{"compound": "a free-standing (001) film of 6 cation layers cut from monoclinic (P21/c) ZrO2", "system": "2×1 cell, bare, doped with 2 La for Zr and 1 O vacancy per 54 Å² cell, dopants in the second cation layer", "method": "PBEsol on r2SCAN+rVV10 geometries", "remark": "the same calculation in r2SCAN+rVV10 missed its lab check; includes a lasting rearrangement of the host; the doped film is only metastable with the dopants in the middle", "E_seg vs. slab center (negative favors segregation) [eV per La]": -0.614}
{"compound": "M-phase (P21/c) Hf0.5Zr0.5O2 (-111) film with 6 layers of metal ions and vacuum on both sides", "system": "Hf and Zr in alternate planes, 2×1 cell, bare, doped with 2 La for Hf and 1 O vacancy per 88 Å² cell, dopants in the second cation layer", "method": "r2SCAN on r2SCAN+rVV10 geometries", "remark": "the same calculation in r2SCAN+rVV10 missed its lab check", "E_seg vs. slab center (negative favors segregation) [eV per La]": -0.111}